Computed values

MnKSbI$_6$ (P312) was studied in r²SCAN+U+rVV10, where its E$_{hull}$ equals 37 meV/atom, its theoretical density equals 4.34 g/cm^3 and its DFT+SOC formation energy equals -0.776 eV atom⁻¹.
C$_{12}$H$_{12}$CdCl$_2$N$_4$ (P$\bar{1}$) was studied in r²SCAN+rVV10, where its effective mass of holes at 5° to the a-axis equals 2.5 m_e and its hole eff. mass (10° from ab-plane normal) equals 13 m_e.
Within r²SCAN+U, Ni$_5$Te$_2$O$_{12}$ (C2) is found to have a bulk modulus of 119 GPa.
Within DFT (r2SCAN), Pd$_4$NbMg (C2/m) is found to have a Nb 4d orbital occupancy per atom of 4.0, an E$_F$-referenced center of mass of the occupied Nb 4d partial DOS of -2.57 eV, a Pd 4d orbital occupancy per atom of 9.4 and an E$_F$-referenced center of mass of the occupied Pd 4d partial DOS of -3.02 eV.